| Crystal | Case | Functional | Remark | Result |
|---|---|---|---|---|
| amorphous InGaO_x (In/Ga = 1/5) | Ga atom (bonded to 5 O; 3.75 Å from the defect) at an O vacancy holding one H (charge -1; as H on metal; the missing O was bonded to 3 Ga; nearest metals Ga at 1.4 Å, Ga at 1.9 Å, Ga at 2.0 Å, Ga at 3.2 Å and Ga at 3.5 Å) | HSE06 on r2SCAN geometries | such values missed their lab check; a learned potential made the glass; metals trap two of the electrons, and in HSE06 such forms are almost never as stable as charge +1; the sign means little, as η is near 1 | C_Q(⁷¹Ga) -11.2 MHz |
| amorphous GaZnO_x (Ga/Zn = 5/1) | Ga atom (bonded to 4 O; 3.60 Å from the defect) at an O vacancy (charge +2; the missing O was bonded to 3 Ga; nearest metals Ga at 1.9 Å, Ga at 2.8 Å, Ga at 2.9 Å, Ga at 3.1 Å and Ga at 3.6 Å) | r²SCAN | such values missed their lab check; a learned potential made the glass; includes a lasting rearrangement of the glass | C_Q(⁷¹Ga) -15.9 MHz; asymmetry ηQ of the quadrupole coupling tensor 0.61 |
| amorphous In-Ga oxide (In:Ga = 1:2) | Ga atom (bonded to 4 O at 1.83 to 1.88 Å) (the higher in coupling of 2 such), defect-free, quenched sample 5 | r2SCAN with semicore states | such values missed their lab check; a learned potential made the glass | C_Q(⁷¹Ga) 12.0 MHz |
| amorphous indium gallium zinc oxide with an atomic ratio of In:Ga:Zn = 2:3:1 | Ga atom (neighbours O at 1.82, 1.82, 1.85 and 1.88 Å; nearest metal Zn at 2.95 Å; 2.29 Å from the defect) at interstitial H (charge +1; as a hydroxyl; nearest metals Ga at 2.3 Å, Ga at 2.5 Å, Ga at 2.5 Å, Ga at 2.9 Å and Zn at 3.0 Å) | HSE06 on r2SCAN geometries | such values missed their lab check; a learned potential made the glass; includes a lasting rearrangement of the glass | C_Q(⁷¹Ga) -20.4 MHz; asymmetry ηQ of the quadrupole coupling tensor 0.42 |
| amorphous In-Ga oxide (In:Ga = 1:1) | Ga atom (neighbours O at 1.83, 1.85 and 1.89 Å; H at 1.65 Å; nearest metal Ga at 3.19 Å; 1.64 Å from the defect) at an O vacancy holding one H (charge +1; as H on metal; the missing O was bonded to 1 In and 2 Ga; nearest metals Ga at 1.6 Å, In at 2.2 Å, Ga at 2.8 Å, In at 3.4 Å and Ga at 3.6 Å) | HSE06 on r2SCAN geometries | such values missed their lab check; a learned potential made the glass; includes a lasting rearrangement of the glass | C_Q(⁷¹Ga) 12.9 MHz; asymmetry ηQ of the quadrupole coupling tensor 0.27 |
| amorphous indium gallium zinc oxide with an atomic ratio of In:Ga:Zn = 1:4:1 | Ga atom (bonded to 4 O; 3.80 Å from the defect) at an O vacancy holding one H (charge +1; as H on metal; the missing O was bonded to 1 In, 1 Ga and 1 Zn; nearest metals Ga at 1.9 Å, In at 2.1 Å, Zn at 2.2 Å, Ga at 3.5 Å and Zn at 3.6 Å) | r²SCAN | such values missed their lab check; a learned potential made the glass | C_Q(⁷¹Ga) 20.4 MHz; asymmetry ηQ of the quadrupole coupling tensor 0.51 |
| amorphous Ga-Zn oxide (Ga:Zn = 2:1) | Ga atom (bonded to 5 O; to 4 O without the defect; 2.41 Å from the defect) at interstitial H (charge -1; as a hydroxyl; nearest metals Ga at 2.4 Å, Zn at 2.5 Å, Zn at 3.1 Å, Ga at 3.1 Å and Zn at 3.2 Å) | HSE06 on r2SCAN geometries | such values missed their lab check; a learned potential made the glass; it may ionize in a larger cell; metals trap two of the electrons | C_Q(⁷¹Ga) 14.5 MHz |
| amorphous GaZnO_x (Ga/Zn = 1/1) | Ga atom (bonded to 4 O; 3.46 Å from the defect) at an O vacancy (charge 0; the missing O was bonded to 1 Ga and 3 Zn; nearest metals Zn at 1.4 Å, Zn at 1.8 Å, Zn at 2.1 Å, Ga at 2.2 Å and Ga at 3.5 Å) | HSE06 on r2SCAN geometries | such values missed their lab check; a learned potential made the glass | C_Q(⁷¹Ga) 16.6 MHz |
| glassy Ga2O3 | Ga atom (bonded to 5 O; 3.66 Å from the defect) at an O vacancy holding one H (charge +1; as H on metal; the missing O was bonded to 3 Ga; nearest metals Ga at 2.0 Å, Ga at 2.0 Å, Ga at 2.2 Å, Ga at 3.1 Å and Ga at 3.3 Å) | HSE06 on r2SCAN geometries | such values missed their lab check; a learned potential made the glass; the sign means little, as η is near 1 | C_Q(⁷¹Ga) 19.1 MHz |
| amorphous indium gallium zinc oxide with an atomic ratio of In:Ga:Zn = 2:1:3 | Ga atom (bonded to 4 O; 2.97 Å from the defect) at an O vacancy holding one H (charge +1; as H on metal; the missing O was bonded to 2 In and 1 Ga; nearest metals In at 2.1 Å, In at 2.3 Å, Ga at 2.7 Å, Zn at 3.0 Å and Ga at 3.2 Å) | r²SCAN | such values missed their lab check; a learned potential made the glass; includes a lasting rearrangement of the glass | C_Q(⁷¹Ga) 10.5 MHz; asymmetry ηQ of the quadrupole coupling tensor 0.30 |
| amorphous indium gallium zinc oxide with an atomic ratio of In:Ga:Zn = 1:3:6 | Ga atom (bonded to 4 O; 3.41 Å from the defect) at an O vacancy holding two H (charge 0; as two H on metals; the missing O was bonded to 3 In and 1 Zn; nearest metals Zn at 2.3 Å, In at 2.3 Å, In at 2.4 Å, In at 2.5 Å and In at 3.0 Å) | LAK on r2SCAN geometries | such values missed their lab check; a learned potential made the glass | C_Q(⁷¹Ga) -19.2 MHz |